Pca2_1 ZrO2 (100) slab in vacuum (12 cation layers), polar along c, both faces bare by r2SCAN+rVV10 (remark: not checked against measurements; the k-mesh can miss a band edge) → χ (bulk CBM, two-surface average) 3.41 eV
m-HfO2 (100) slab in vacuum (P21/c, 6 cation layers), εxx = εyy = +3%, clean slab by one-shot HSE06 on r2SCAN+rVV10 orbitals and geometries (remark: not checked against measurements; the k-mesh can miss a band edge) → χ (bulk CBM, two-surface average) 3.06 eV
m-Hf0.5Zr0.5O2 (110) slab in vacuum (P21/c, 5 cation layers), Hf and Zr ordered on alternating planes, unpassivated by one-shot HSE06 on r2SCAN+rVV10 orbitals and geometries (remark: not checked against measurements; the k-mesh can miss a band edge) → bulk-referenced EA on the higher-vacuum-level side of the slab 1.48 eV, E_vac − E_CBM(bulk) at the face with the lower vacuum level 1.39 eV